{"compound": "out-diffusion of hydrogen at the (0001) face of ruthenium", "system": "1.7 H atoms/nm², from its most stable site 2.15 to 4.3 Å deep to that up to 2.15 Å deep, no tunneling", "method": "RPBE + harmonic transition-state theory on rescaled rev-vdW-DF2 geometries and vibrations", "log₁₀(k/s⁻¹) at 200 °C": 5.6, "log₁₀(k/s⁻¹) at 300 °C": 6.9, "log₁₀(k/s⁻¹) at 400 °C": 7.8}
{"compound": "the reaction Ir(cyclo[CCHCHCHCH])(C2H4)2* → Ir(C2H4)2* + cyclo[CCHCHCHCH]* on Ir(211)", "method": "RPBE//rev-vdW-DF2", "remark": "the barrier may be too low, as DFT didn't follow the whole path", "activation barrier relative to the adsorbed reactant [eV]": 0.70}
{"compound": "CH3NCH2(ads) on HfSi(210) (Si-term., b < c < a)", "method": "rev-vdW-DF2", "remark": "this method missed its lab check", "energy of adsorption (negative = exothermic) [eV]": -1.70, "formation energy E_f with respect to gaseous CH4, NH3 and H2 [eV]": 1.41}
{"compound": "beta-Si3N4", "space_group": "P63/m", "system": "C on Si's site next to P on Si's site, charge 0, spin 1/2, about C1 symmetry, nucleus: N with 1 C at 1.44 Å and 2 Si at 1.75 to 1.76 Å, 1.44 Å from the atom with the most spin", "method": "HSE", "atomic p spin population ρp (PAW sphere) [electrons]": 0.020}
{"compound": "non-crystalline In–Ga–Zn oxide with [In]:[Ga]:[Zn] = 5:1:3", "system": "O atom (bonded to 3 In and 1 Zn; 3.45 Å from the defect) at interstitial H (charge -1; as H on metal; nearest metals In at 1.8 Å, Zn at 1.9 Å, In at 2.3 Å, Ga at 2.5 Å and Zn at 3.4 Å)", "method": "r²SCAN", "remark": "not checked against measurements; a learned potential made the glass; usually not the lowest form at this charge; without the cell's charged background, about 0.2 eV higher per unit of positive charge; with the core hole its sign may differ", "O 1s binding energy shift without final-state effects, relative to the O average in the defect-free film [eV]": -0.15, "O 1s binding energy shift without final-state effects, relative to the same atom in the absence of the defect [eV]": 0.04}
{"compound": "the gas-phase dissociation BMe2(StBu)⁻ → BMe2 + StBu⁻", "method": "ωB97M-V//ωB97X-D3(BJ)", "remark": "not checked against measurements; the ion is at best metastable", "energy change on dissociation at 0 K [eV]": 1.87}
{"compound": "initially clean Si(100)-p(2×2) with buckled dimers after adsorption of 5.1 HBr molecules per nm²", "system": "1.18 nm² cell", "method": "RPBE//r2SCAN+rVV10", "remark": "a rebuilt layer, which a real surface needn't reach; r2SCAN+rVV10 missed its lab check on level shifts", "ΔE_vac vs. the unmodified surface (referenced to the potential deep in the slab) [eV]": 0.30}
{"compound": "4H-SiC", "space_group": "P63mc", "system": "Li on Si's site, 4H polytype, quasi-cubic (k) Si site, neutral, 3 unpaired electrons, 1e20 defects/cm³, averaged over directions", "method": "PBEsol (partly with r2SCAN force constants) + T-matrix and Boltzmann transport", "remark": "the same calculation in r2SCAN missed its lab check; leaves out scattering by the defect's spin or reorientation; the change in the bonds probably reaches beyond the atoms calculated; from a small supercell, whose images affect the defect strongly", "κ_lat at 300 K with the defects modeled as pure mass disorder [W m-1 K-1]": 354, "lattice thermal conductivity κL at 300 K including only the force-constant perturbation of the defect [W m-1 K-1]": 161}
{"compound": "cubic GaP (gallium phosphide)", "space_group": "#216", "system": "glide on (111) with slip vector 1/2[1-10], in the shuffle set, with 10×10²⁰ free holes per cm³", "method": "LDA on r2SCAN geometries", "remark": "not checked against measurements", "γ_usf with in-plane atomic positions held fixed and relaxation along the plane normal [mJ/m²]": 1388}
{"compound": "a 3-atom Bi cluster on monolayer WSe2", "system": "lowest heaped or upright form", "method": "r2SCAN+rVV10", "minimum Bi–Bi distance within the cluster [angstrom]": 2.86, "shortest distance to a surface Se atom [angstrom]": 3.68, "cluster charge by Bader (QTAIM) partitioning [e]": 0.08, "net spin magnetisation of the cluster by Hirshfeld partitioning [Bohr magnetons]": 1.0, "cluster–support adhesion energy, E_adh (gas-phase cluster fixed in the adsorbed geometry as reference, positive for binding) [eV]": 0.46}
{"compound": "unsupported 3-cation-layer Hf0.5Zr0.5O2 (210) slab cleaved from the antipolar Pbca phase", "system": "indexed on a 10.0 × 5.2 × 5.1 Å cell, Hf and Zr in alternate planes, bare", "method": "HSE06 on r2SCAN+rVV10 geometries", "remark": "this method missed its lab check; it may have no barrier to the lower form; only metastable; the k-mesh can miss a band edge", "ionisation energy from the bulk band edge (mean of both faces) [eV]": 6.83}
{"compound": "gaseous WOF4(NHMe2)", "system": "name: (dimethylamine)tetrafluorooxotungsten", "method": "binary-encounter-Bethe (BEB) theory on Hartree-Fock orbitals with an ωB97M-V threshold", "remark": "not checked against measurements; Hartree-Fock's electronic state may differ from DFT's", "total electron ionization cross section at 100 eV [Å²]": 15.1, "total electron ionization cross section at 200 eV [Å²]": 13.4, "total electron ionization cross section at 500 eV [Å²]": 8.64, "total electron ionization cross section at 1000 eV [Å²]": 5.44}